Calculated properties

crystal	symmetry	case	method	remark	mean outward shift of the defect site's first shell of neighbours [Å]	largest shift of a host atom [Å]
ordered Hf₀.₂₅Zr₀.₇₅O₂	#115	neutral Hf(Zr) defect (site 1 of 2), supercell of 48 atoms	DFT-PBEsol	-	-0.018	0.018
Cd₃SSe₂	#8	neutral V(Cd) defect (site 1 of 6), supercell of 36 atoms	DFT-r2SCAN	-	-0.134	0.222
MgCdZn4O6	P2/m	neutral Mg-on-Zn antisite (site 2 of 2), 24-atom cell	DFT-PBEsol	-	-0.019	0.026
ordered PdTe₀.₅Se₁.₅	#4	neutral V(Pd) defect (next to 4 Se), supercell of 24 atoms	DFT-PBE	-	-0.051	0.360
ordered W₀.₇₅Mo₀.₂₅Si₂	#71	neutral V(Si) defect (site 2 of 3), supercell of 36 atoms	DFT-PBE	-	-0.034	0.153
β-Ga2O3	C2/m	neutral Ga vacancy (4-fold site), 30-atom cell	DFT-PBEsol	-	0.055	0.143
NbW3S8	Pmm2	neutral S vacancy (site 2 of 4), 24-atom cell	PBE+D3(BJ)	-	-0.061	0.087
Ti₃Co₃Ge₂Si	#143	neutral Co(Ge) defect (next to 3 Co and 6 Ti), supercell of 27 atoms	DFT-PBEsol	-	-0.083	0.146
NaMgBO₃	#15	neutral Mg(Na) defect, supercell of 36 atoms	DFT-r2SCAN	-	-0.064	0.181
ordered Ga₀.₈Al₀.₂As	#8	neutral V(Ga) defect (site 1 of 4), supercell of 30 atoms	DFT (LDA)	-	-0.295	0.331
GaAlPSb	P3m1	neutral P vacancy, 36-atom cell	DFT-PBEsol	-	-0.516	1.843
epsilon-InSe	-	neutral V(Se) defect (site 1 of 2), supercell of 32 atoms	PBE+D3(BJ)	-	-0.277	0.280
ordered Ge₀.₂₅Si₀.₇₅	#1	neutral V(Ge) defect (site 2 of 3), supercell of 24 atoms	DFT-PBEsol	doubtful: the cell, or its vacuum, may be too small for this result	0.153	0.791
PtPdSi	#216	neutral Pd(Pt) defect, supercell of 24 atoms	DFT-r2SCAN	-	0.021	0.021
Pb₂SnBr₂I₄	#156	neutral I(Br) defect (next to 3 Sn), supercell of 36 atoms	PBE+D3(BJ)	-	0.077	0.120
In₃As₂Sb	#156	neutral V(Sb) defect, supercell of 24 atoms	DFT-PBEsol	-	-0.239	0.466